Simulation summary

We ran r2SCAN on the BaPdAuIn$_2$(101) surface [P4/nmm, No. 129] (Au-terminated, with In beneath) and found that its electron work function is 4.08 eV.
When the (103) surface of K4Ru2OCl10 [I4/mmm] (ending in half a plane of KO over 2 Cl) is calculated with r2SCAN+rVV10, the electron work function is 5.27 eV.